Simulation summary

With HSE, we obtain for a Pd-for-Mg substitution in magnesium oxide (Fm-3m) (q = +2) a distance from Pd to O (the 6 nearest O) of 2.01 Å and a stretching force constant between Pd and O (the 6 nearest O) of 10.3 eV/Å².